{"formula": "Hf2Se3Te", "sg": "C2/m, #12", "case": "neutral Se vacancy (V_{Se}) (site 2 of 3), 24-atom simulation cell, with respect to the elemental phases", "xc": "r2SCAN", "remark": "doubtful: it includes the strain energy of another functional's geometry", "defect formation enthalpy ΔHf [eV]": 4.27}
{"formula": "Al4GaIn3N8", "sg": "P3m1, #156", "case": "neutral N vacancy (V_{N}) (site 7 of 8), 48-atom simulation cell, with respect to the elemental phases", "xc": "r2SCAN", "defect formation enthalpy ΔHf [eV]": 1.92}
{"formula": "MgTiPt6", "sg": "P4/mmm", "case": "neutral Mg vacancy, 32-atom cell, from the pure elements", "xc": "HSE06", "remark": "doubtful: it includes the strain energy of another functional's geometry", "defect formation enthalpy ΔHf [eV]": 3.86}
{"formula": "Ni2Si4Zr3", "sg": "C2/m, #12", "case": "neutral Si vacancy (V_{Si}) (4-fold site), 27-atom simulation cell, with respect to the elemental phases", "xc": "r2SCAN+rVV10", "defect formation enthalpy ΔHf [eV]": 3.33}
{"formula": "CrFe3Ta4", "sg": "P4/mmm, #123", "case": "neutral Ta vacancy (V_{Ta}) (next to 8 Fe), 32-atom simulation cell, with respect to the elemental phases", "xc": "PBEsol", "defect formation enthalpy ΔHf [eV]": 2.79}
{"formula": "VNi2Al", "sg": "P4/mmm", "case": "neutral V vacancy, 32-atom cell, from the pure elements", "xc": "LDA", "remark": "doubtful: it includes the strain energy of another functional's geometry", "defect formation enthalpy ΔHf [eV]": 2.69}
{"formula": "Ge6Sn", "sg": "P-1, #2", "case": "neutral Sn vacancy (V_{Sn}), Ge-rich limit, 28-atom supercell", "xc": "r2SCAN", "remark": "doubtful: it includes the strain energy of another functional's geometry", "defect formation enthalpy ΔHf [eV]": 2.58}
{"formula": "AuCs2Sb", "sg": "Cmcm, #63", "case": "neutral Sb vacancy (V_{Sb}), 32-atom simulation cell, with respect to the elemental phases", "xc": "r2SCAN", "defect formation enthalpy ΔHf [eV]": 2.94}